With a mean-field microkinetic model on optB88-vdW//rev-vdW-DF2 (worse than guessing on published processes), we obtain for thermal ALD of ScSi on Sc/Si-terminated ScSi(010) (axes c < a < b) from Sc(N(CH3)2)3, then SiH3CH3 (doses: 10 Pa for 2 s then 100 Pa for 10 s, with 5 s purges) (remark: this model missed its lab check; the model has no silicide that is richer in Si; growth from the precursor alone may be false; the model has no sink for the precursor's carbon, so any that stays limits growth; saturation is unsure, as dense layers rebuild the surface; no growth of ScSi, with solid SiC favoured; that may be false, as this functional puts deposition too far uphill) a net Sc growth per cycle (100 °C) of 0.00 atoms/nm², a net Sc growth per cycle (200 °C) of 0.00 atoms/nm² and a net Sc growth per cycle (300 °C) of 0.00 atoms/nm².